SrCu$_{2}$PF$_{8}$ (space group P$\bar{1}$, triclinic) was studied in PBEsol, where its formation energy equals -2.1 eV per atom.